Calculated properties

Q: What does DFT-HSE06 give for SnAu₆Ag₂ [Immm, #71]?
A: The DOS within ~0.4 eV of E_F is 0.232 states/eV per atom and the enthalpy of mixing ΔH_mix from the I4/mmm end members Ag₈Sn and Au₈Sn is -36.91 meV per atom.

Task: estimate the MS-B86bl result for arsenic on the selenium site (next to 2 Pb and 4 Sn) in SnPbSe₂ [P1̄, #2] (site fraction 1/12) (remark: doubtful: it includes the strain energy of another functional's geometry).
Answer: substitutional energy 0.9 eV

Q: What does DFT-PBEsol give for cadmium on the palladium site in Ag₃PdLa₄ [P4/mmm, #123] (site fraction 1/4)?
A: The DOS within ~0.4 eV of E_F is 0.967 states/eV per atom.

Task: estimate the DFT-r2SCAN result for W substituting for Zr (next to 4 Co and 3 Ni) in Zr4CoNi3 [Pmm2] (1 in 16).
Answer: a-axis length 3.227 Å, b lattice parameter 4.037 Å, c 9.934 Å, ⟨d⟩ from the doped site to its 7 NNs 2.563 Å and atomic volume change ΔΩ/Ω_0 -1.279 %

Q: What does DFT-HSE06 give for Ti6CSb2 [Fm-3m]?
A: The DOS within ~0.2 eV of E_F is 0.734 states/eV per atom.

Q: What does DFT-HSE06 give for a (001)-oriented surface of RhMnP [Pnma, #62] (14.0 Å slab)?
A: The work function φ is 4.4 eV.

Q: What does SOGGA give for a neutral indium interstitial in In₃Pt₂RhLa₃ [P31m, #157] (pure-element reservoirs, 27-atom supercell) (remark: doubtful: it includes the strain energy of another functional's geometry)?
A: The formation energy is 1.6 eV.

Task: estimate the MS-B86bl result for Pt3Al [P4/mbm].
Answer: DOS within ~0.4 eV of E_F 0.527 states/eV per atom